[DD-r²SCAN] InGaZnO₄ in P2/m, no. 10, Al_{Zn}–Oᵢ center, cation-ordered phase, lowest-total-energy configuration at each defect charge (remark: not checked against measurements): relaxation volume (charge -1, Fermi level at the valence band top) = 4.5 Å³, relaxation volume (charge -1, Fermi level at the conduction band bottom) = 0.8 Å³, slope of the formation energy with tensile biaxial strain in the (001) plane (charge -1, Fermi level at the valence band top) = -273 meV/%, slope of the formation energy with tensile strain under uniaxial stress along [100] (charge -1, Fermi level at the valence band top) = -95 meV/%
[PBEsol ΔSCF on r²SCAN geometries] α-quartz SiO₂, Fᵢ–Hᵢ center, charge 0, atom: O with 1 H at 0.97 Å and 1 Si at 1.65 Å, 1.0 Å from the defect (remark: such values missed their lab check): core-level O 1s binding-energy shift (relative to the perfect crystal) = 0.52 eV
[PBEsol at r²SCAN's lattice] monoclinic HfO₂ in P2₁/c, no. 14, Sc_{Hf}–Hᵢ center, charge 0, C1 symmetry, local vibrational mode: the highest of 3, mainly a stretch of O-H (remark: rough, as the stretch pulls hard on its neighbours): harmonic wavenumber = 3015 cm-1
[RPBE on r²SCAN+rVV10 geometries] single Re atom on freestanding 1H-MoS₂ monolayer with two adjacent S vacancies in the top S layer (remark: the same calculation in r2SCAN+rVV10 missed its lab check): energy relative to an adatom on the pristine sheet (at the transition state for passing through) = -0.04 eV